Calculated properties

With HISS, we obtain for the +2 charge state of a peroxide created by self-trapping of holes in a-In-Ga-O (In-to-Ga ratio of 3 to 1) (on atoms within a few Å of an O site at the top of the valence band, originally bonded to Ga at 1.81 Å, In at 2.08 Å, In at 2.09 Å, Fermi level at the conduction band minimum, against the perfect film) (remark: a learned potential made the glass; not checked against measurements, and a related check on crystals missed; one site in one model) a formation energy at charge +2 of 3.41 eV.

Calculations on the surface reaction CH2CC(ads) → CH2C(ads) + C(ads) on Ru/Si-terminated, CsCl-structured RuSi(110) with RPBE//rev-vdW-DF2 (remark: not checked against measurements) yield a reaction energy for separately adsorbed reactants and products of 0.53 eV.

Calculations on an isolated He⁰–Hf⁰ atom pair (lowest electronic state found, relative to the separate atoms) with scalar-relativistic Hartree-Fock (remark: not checked against measurements; lacks spin-orbit coupling, which matters here) yield a potential energy of interaction with the atoms 2 Å apart of 0.831 eV, a potential energy of interaction with the atoms 2.2 Å apart of 0.643 eV, a potential energy of interaction with the atoms 2.4 Å apart of 0.482 eV, a potential energy of interaction with the atoms 2.6 Å apart of 0.349 eV, a potential energy of interaction with the atoms 2.8 Å apart of 0.245 eV and a potential energy of interaction with the atoms 3 Å apart of 0.169 eV.

Calculations on a Zn atom (bonded to 4 O at 1.95 to 2.07 Å) in amorphous indium-zinc oxide (1:5 In:Zn) (defect-free, quenched sample 1) with LAK on r2SCAN geometries (remark: such values missed their lab check; a learned potential made the glass) yield a zinc-67 quadrupolar coupling C_Q of 25.7 MHz.

With r2SCAN+rVV10, we obtain for the reaction N2H4 → NHNH2* + H* (dissociative adsorption) on adsorbate-free Rh(111) (0.99 nm² cell) (remark: this method missed its lab check on barriers; r2SCAN+rVV10's magnetism here may be an artefact) a transition-state energy relative to the adsorbed state of 0.89 eV, an E_TS relative to separated reactants of -0.84 eV and a backward reaction barrier of 0.84 eV.

Calculations on gaseous InCl(NH3) (name: amminechloroindium) with binary-encounter-Bethe (BEB) theory on Hartree-Fock orbitals with an ωB97M-V threshold (remark: not checked against measurements) yield a peak value of the total electron ionisation cross-section Q_ion of 10.8 Å² and an E(σ_max) for electron-impact ionization of 70 eV.

Calculations on a C atom (bonded to 2 H, O and C; one of 5 alike) of intact adsorbed Ta(OEt)5 on α-cristobalite SiO2(101) surface with 4.9 single silanol groups per nm² (coverage 0.61 per nm²) with r2SCAN+rVV10 yield a C–H bond length of 1.10 Å, a C–O bond length of 1.41 Å, a C–C bond length of 1.51 Å and a vertical distance above the highest heavy atom of the adsorbate-free surface of 1.5 Å.

With DFT (r2SCAN), we obtain for a Zn atom (bonded to 4 O; to 5 O without the defect; 3.86 Å from the defect) at an O vacancy (charge +2; the missing O was bonded to 1 In, 1 Ga and 2 Zn; nearest metals Zn at 1.8 Å, In at 2.3 Å, Zn at 2.5 Å, Zn at 3.0 Å and Ga at 3.1 Å) in amorphous oxide with a metal composition of In:Ga:Zn = 1:1:2 (remark: not checked against measurements; a learned potential made the glass; includes a lasting rearrangement of the glass; without the cell's charged background, about 0.2 eV higher per unit of positive charge; with the core hole its sign may differ) an initial-state Zn 1s core-level binding energy shift relative to the Zn average in the defect-free film of 0.05 eV and an initial-state ΔBE(Zn 1s) vs. the same atom without the defect of 0.25 eV.

With r2SCAN ΔSCF on r2SCAN+rVV10 geometries, we obtain for a Cl atom (bonded to 2 Zn of the surface) of reacted Cl2 (split into Cl (on Zn) and Cl (on O and Zn)) on pristine am-InGaZnO4 surface (coverage 0.86 per nm²) (remark: not checked against measurements; one small patch, and a learned potential made the glass; other products may be lower) a Cl 2p3/2 binding energy minus that of Cl bonded to Cl in gaseous Cl2 of -2.90 eV, a chlorine 2p3/2 binding energy shift excluding final-state relaxation (measured from Cl bonded to one neighbouring Cl in Cl2 vapour) of -0.97 eV and a final-state term of the Cl 2p3/2 CLS (ref. Cl bound to Cl in gas-phase Cl2) of -1.93 eV.

Calculations on the gas-phase reaction Zr(MeCp)2Me(OMe) → Zr(MeCp)2HMe + HCHO with ωB97M(2)//PBE0-D3(BJ) (remark: not checked against measurements) yield a ΔH(298 K) of reaction of 235.6 kJ/mol.

With HSE06 ΔSCF on r2SCAN+rVV10 geometries, we obtain for a surface Zr atom (bonded to 6 O, and to N of the adsorbate; 1.2 Å below the adsorbate-free surface's top heavy atom) beside the adsorbed product of the step (O)2Zr(NMe2)2* + H2O → (O)2Zr(NMe2)(OH)* + HNMe2 (earlier: Zr(NMe2)4 binds at O-H and loses NMe2 as HNMe2, then the grafted group loses NMe2 as HNMe2 to another O-H) on hydroxylated monoclinic ZrO2(-111) surface (4.5 bridging OH/nm²) (coverage 0.75 per nm²) (remark: its lab check passed, but had no case like this; the product may have lower forms; less sure for a transition metal in a compound) a Zr 3d5/2 CLS relative to the substrate component of 0.00 eV.

Calculations on Sn13Ni4Ca7 [P4/m] (r2SCAN structure) with r2SCAN+SOC + Boltzmann transport with a constant relaxation time (remark: the same calculation in r2SCAN missed its lab check on Hall coefficients for a constant mean free path; so anisotropic that a polycrystal's value can lie far from the mean) yield an ordinary R_H at 295 K (H ∥ a, low-field limit, negative if electron-like) of 4.35 ×10⁻¹⁰ m³/C, a low-field ordinary Hall coefficient R_H at 295 K for B ∥ c of 25.3 ×10⁻¹⁰ m³/C and a direction-averaged ordinary low-field Hall coefficient R_H at 295 K (negative for electrons) of 11.3 ×10⁻¹⁰ m³/C.

With r2SCAN+rVV10, we obtain for Nb on Mo's site in free-standing monolayer 2H-MoSe2 (remark: depends on the cell's size; such values missed their lab check) a (+/0) CTL above the VBM of -0.25 eV, a (+/0) CTL below the CBM of 1.82 eV and an absolute (+1/0) transition level (vacuum level = 0) of -5.83 eV.

With PBE0-D3(BJ), we obtain for the gas-phase reaction SnHMe3 → SnHMe2 + Me a bond dissociation enthalpy (BDE) at 298 K of 283.8 kJ/mol and an entropy change of the reaction at 298 K and 1 bar of 163 J/(mol K).

Calculations on breakdown of CH2NCC already adsorbed on Ni/Si-terminated NiSi(111) into CH2* and CCN* with optB88-vdW//rev-vdW-DF2 (remark: not checked against measurements) yield a reaction energy for separately adsorbed reactants and products of -0.83 eV.

With hybrid DFT (HSE06), we obtain for a Ni-on-Mo substitution (Ni_Mo) in 2H-molybdenum(IV) sulfide [P63/mmc] (remark: a charge may not be stable; less sure for a partly filled d or f shell; a lower state may be missing; this method missed its lab check) a (0/-) CTL above the VBM of 0.48 eV, a (0/-) CTL below the CBM of 0.97 eV, a (-/2-) CTL above the VBM of 1.29 eV, a (-/2-) CTL below the CBM of 0.16 eV, a (2-/4-) CTL above the VBM of 1.31 eV and a (2-/4-) CTL below the CBM of 0.14 eV.

With DFT (r2SCAN), we obtain for an O atom (bonded to 3 In and 1 Zn; 2.72 Å from the defect) at interstitial H (charge +1; as a hydroxyl; nearest metals Zn at 2.3 Å, Zn at 2.5 Å, In at 2.5 Å, In at 2.7 Å and In at 2.9 Å) in amorphous oxide with a metal composition of In:Ga:Zn = 5:1:6 (remark: not checked against measurements; a learned potential made the glass; without the cell's charged background, about 0.2 eV higher per unit of positive charge; with the core hole its sign may differ) an initial-state O 1s core-level binding energy shift relative to the O average in the defect-free film of 0.47 eV and an initial-state ΔBE(O 1s) vs. the same atom without the defect of 0.10 eV.

With HSE06 ΔSCF on r2SCAN geometries, we obtain for an O atom (neighbours Ga at 1.85 Å (which has 4 O), Ga at 1.99 Å (4 O), Zn at 1.99 Å (4 O), In at 2.37 Å (5 O); 2.45 Å from the defect) at an O vacancy (charge 0; the missing O was bonded to 2 In and 1 Ga; nearest metals In at 1.6 Å, Ga at 1.9 Å, In at 2.0 Å, Ga at 3.2 Å and Ga at 3.2 Å) in amorphous oxide with a metal composition of In:Ga:Zn = 1:3:2 (remark: not checked against measurements; a learned potential made the glass) a ΔBE(O 1s) relative to the O mean in the defect-free film of 0.31 eV.

Calculations on a Cl atom (bonded to B) of intact adsorbed BCl3 on bare NiAl (110) substrate (coverage 1.08 per nm²) with r2SCAN ΔSCF on r2SCAN+rVV10 geometries (remark: its lab check passed, but had no case like this) yield a Cl 2p3/2 core-electron binding energy (CEBE) from E_F on a scale anchored to one measured line of 198.79 eV.

Calculations on the gas-phase reaction Ta(NEt)(OH)3 → Ta(NEt)(OH)2 + OH with a collision-limit estimate on CCSD(T)//PBE0-D3(BJ) (remark: not checked against measurements) yield an upper-limit estimate of log10(k_∞ / s⁻¹) at T = 200 °C of -38.8, an upper-limit estimate of log10(k_∞ / s⁻¹) at T = 300 °C of -28.8 and an upper-limit estimate of log10(k_∞ / s⁻¹) at T = 400 °C of -21.8.

With scalar-relativistic MP2, we obtain for an isolated Ge⁰–Pd⁰ atom pair (lowest electronic state found, relative to the separate atoms) (remark: not checked against measurements) a potential energy of interaction with the atoms 0.8 Å apart of 411.5 eV, a potential energy of interaction with the atoms 0.9 Å apart of 258.4 eV, a potential energy of interaction with the atoms 1 Å apart of 162.9 eV, a potential energy of interaction with the atoms 1.1 Å apart of 100.2 eV, a potential energy of interaction with the atoms 1.2 Å apart of 60.83 eV and a potential energy of interaction with the atoms 1.3 Å apart of 36.17 eV.

With ωB97M-V//ωB97X-D3(BJ), we obtain for the gas-phase ion-pair formation e⁻ + HfCl3(NEtMe) → HfCl2(NEtMe)⁺ (rearranged) + Cl⁻ + e⁻ (remark: not checked against measurements) a thermodynamic threshold energy at 0 K of 8.17 eV.

With optB86b-vdW, we obtain for a 4-layer stack of InSe in AbbA BaaB AbbA BaaB stacking (sites lettered from the bottom, anions in capitals) (remark: not checked against measurements) a VBM energy with the top-side vacuum level set to zero of -5.638 eV and a CBM vs. vacuum (top surface) of -4.929 eV.

With DFT (r2SCAN), we obtain for a C-on-B substitution (C_B) in boron nitride [F-43m] (charge -1, C relaxed off the site) a C off-site displacement Δr of 0.66 Å.